At the DFT-PBEsol level, Pt<sub>2</sub>Au<sub>3</sub> (No. 166) shows a theoretical band gap of 0.0 eV.
According to DFT-HSE06, a (0 1 0)-oriented V<sub>2</sub>CuGa surface (No. 11) (t<sub>film</sub> = 4.7 Å) has a theoretical band gap of 0.0 eV.
At the DFT-HSE06 level, a (1 1 0)-oriented MgWRh<sub>2</sub> surface (No. 123) (t<sub>film</sub> = 10.1 Å) shows a theoretical band gap of 0.0 eV.
At the DFT-r2SCAN level, a (1 0 0)-oriented Ca<sub>2</sub>ZrO<sub>4</sub> surface (No. 55) (t<sub>film</sub> = 5.7 Å) shows a theoretical band gap of 2.4 eV.
According to DFT (LDA), the (110) surface of Ga3As2Sb (Cmc21) (8.1 Å film) has a theoretical band gap of 1.2 eV.
According to DFT-HSE06, a (1 0 0)-oriented CaRhSb<sub>2</sub> surface (No. 129) (t<sub>film</sub> = 6.5 Å) has a theoretical band gap of 0.0 eV.
At the DFT-HSE06 level, a (110) surface slab of RbScO<sub>2</sub> (thickness ≈ 10 Å, indices referred to the ordered cell) shows a theoretical band gap of 3.9 eV.
At the DFT-PBEsol level, SrRhGe<sub>3</sub> (No. 107) shows a theoretical band gap of 0.0 eV.
At the DFT-HSE06 level, CuTa<sub>2</sub>O<sub>6</sub> (No. 44) shows a theoretical band gap of 3.1 eV. When CuTa2O6 (phase not stated) is measured, the band gap is 2.4 eV.
According to HSEsol, Sc<sub>4</sub>Ta<sub>2</sub>BC<sub>3</sub> (No. 1) has a theoretical band gap of 0.0 eV.
At the DFT-HSE06 level, Cd<sub>2</sub>Hg<sub>4</sub>S<sub>5</sub>Te (No. 143) shows a theoretical band gap of 0.8 eV.
According to DFT-HSE06, the (100) surface of CdSe (Pmmn) (8.6 Å film) has a theoretical band gap of 2.2 eV. In the lab, bulk CdSe (phase not stated) shows a band gap of 1.7 eV (bulk macrocrystals).
According to r²SCAN+rVV10, a (10-10)-oriented MgCuAs surface (No. 186) (t<sub>film</sub> = 7.1 Å) has a theoretical band gap of 0.2 eV.
According to DFT-PBEsol, a (10-10)-oriented Fe<sub>5</sub>Sn surface (No. 164) (t<sub>film</sub> = 3.5 Å) has a theoretical band gap of 0.0 eV.
According to HSE12, a (0 0 1)-oriented BaIr<sub>4</sub>Ge<sub>6</sub> surface (No. 121) (t<sub>film</sub> = 4.5 Å) has a theoretical band gap of 0.0 eV.
At the HSE12s level, a (0 1 0)-oriented YC surface (No. 12) (t<sub>film</sub> = 5.2 Å) shows a theoretical band gap of 0.0 eV.